Computed values

When NbMoInB2 in Cmcm is calculated with r2SCAN+rVV10, the D_calc is 7.84 g cm⁻³, the energy above the convex hull of competing phases is 28 meV per atom, the cohesion energy is 6.14 eV atom⁻¹ and the electronic DOS g(EF) is 0.35 per eV per atom.
We ran r2SCAN+rVV10 on Zn2VO4F in Pmn21 and found that its D_calc is 3.26 g cm⁻³, its energy above the convex hull of competing phases is 165 meV per atom and its cohesion energy is 4.68 eV atom⁻¹.
When Mg2In2N3 in P-3m1, No. 164 is calculated with r²SCAN, the D_calc is 5.55 g cm⁻³ and the cohesion energy is 3.65 eV atom⁻¹.
We ran r2SCAN+rVV10 on K3Au3Br8 in C2/c, No. 15 and found that its D_calc is 5.29 g cm⁻³, its energy above the convex hull of competing phases is 10 meV per atom and its cohesion energy is 2.83 eV atom⁻¹.
We ran r2SCAN+rVV10 on Na6HgTe3 in I4/mmm, No. 139 and found that its D_calc is 4.02 g cm⁻³, its energy above the convex hull of competing phases is 34 meV per atom and its cohesion energy is 2.47 eV atom⁻¹.
In experiments on AgGaSe2 (I-42d), the density is 5.71 g/cm³ (single crystal) and the cohesive energy is 3.651 eV per atom (mass spectrometry). We ran r2SCAN+rVV10 on AgGaSe2 in P-4m2 and found that its D_calc is 5.70 g cm⁻³, its energy above the convex hull of competing phases is 35 meV per atom and its cohesion energy is 3.38 eV atom⁻¹.
We ran r²SCAN on Tl2Ga2Se3S in Aea2, No. 41 and found that its D_calc is 6.34 g cm⁻³, its energy above the convex hull of competing phases is 20 meV per atom and its cohesion energy is 3.24 eV atom⁻¹.
When LiSrCdAsS in P-3m1, No. 164 is calculated with r2SCAN+rVV10, the D_calc is 4.51 g cm⁻³, the energy above the convex hull of competing phases is 32 meV per atom and the cohesion energy is 3.52 eV atom⁻¹.